Computed values

Formula  Space group  System  measured  Method  Remark  Computed band-gap energy [eV]
SrAuIn(100) surface  Pnma  3.8 Å thick film  -  r2SCAN  -  0.00
ZrSnO4  C2/c  -  -  HSE06  -  5.18
MgCN2  I-42d  (110) surface, 6.3 Å film  -  HSE06  -  5.54
MoSi3C4  Cm  -  -  PBEsol  -  0.00
Ca6Zn5Ga  Cmmm  (010) surface, 7.6 Å film  -  HSE06  -  0.00
Ag2ClBr  I-42d  (110) surface, 4.2 Å film  -  PBEsol  -  2.20
Ti6Sn2O(0001) surface  P-3m1  18.9 Å thick film  -  HSE06  -  0.00
In8Al2AsPSb8  C222  -  -  HSE06  -  0.59
RbCaH3  Pm-3m  -  -  HSEsol  -  4.27
BaPt2Sb2  C2/m  (110) surface, 19.1 Å film  bulk BaPt2Sb2 (monoclinic variant of CaBe2Ge2 type, C2/m): band gap 0 eV (a metal, no gap)  r2SCAN  -  0.00
VSeSH  Pm  -  -  rev-vdW-DF2  -  0.84
V7W6  R-3m  (10-11) surface, 12.6 Å film  -  PBEsol  -  0.00
Y2CuGa(110) surface  Fm-3m  4.9 Å thick film  -  HSE06  -  0.00
La4AlInO  I4mm  -  -  HSE06  -  0.00
SrCaAu2Zn2  P-3m1  -  -  PBEsol  -  0.00
Lu3Sc3Al2N  Fmm2  -  -  HSE06  -  0.00
Y2SiSe(11-20) surface  R-3m  10.1 Å thick film  -  mBEEF  -  0.00
VW2Ge3Si3(110) surface  I4mm  9.1 Å thick film  -  PBEsol  -  0.00
BiSF  P3m1  -  -  HSE06+D3  doubtful: it relaxed to a cell whose proportions differ from the given one's by over 8%  2.27
MgPd4Sn2  R-3m  -  -  HSE06  -  0.00
MgO  P63mc  (11-20) surface, 8.1 Å film  bulk MgO (Fm-3m): band gap 7.7 eV (approximate)  HISS  -  5.31
Ti2CoIn(100) surface  C2/m  18.5 Å thick film  -  HSEsol  -  0.00
Pd3Ni3Ge2Si(10-10) surface  P-62m  21.5 Å thick film  -  r2SCAN+rVV10  -  0.00
YBiSe  P4/nmm  -  -  HSE06  doubtful  0.35
CsRbBr2F12  R-3m  -  -  HSE06  -  5.39
Rh8Ni(110) surface  I4/mmm  5.6 Å thick film  -  HSE06  -  0.00
Mn2CoAl2B2(100) surface  Cmmm  5.7 Å thick film  -  PBEsol+DMFT  -  0.00
V8Ru  I4/mmm  (110) surface, 18.8 Å film  -  MS-PBEl  -  0.00
PtSe2  R-3m  -  PtSe2 (1T, P-3m1): band gap 0.62 eV (film, bilayer, scanning tunneling spectroscopy)  HSE12s  -  0.38
RhPt2Ga2(11-20) surface  P-3m1  8.2 Å thick film  -  PBEsol  -  0.00
PdAu3In  Cmcm  -  -  HSE06  -  0.00
BaMg2Ge2  -  (100) thin film, thickness of about 9 Å, with substitution of the outermost Mg by Cd  -  PBEsol  -  0.00